DD-RSH-CAM run on YLuPAsO8 in I-4m2, on the lattice of YLuVAsO8 finished: calculated smallest valence-to-conduction band gap at the same k-point = 8.243 eV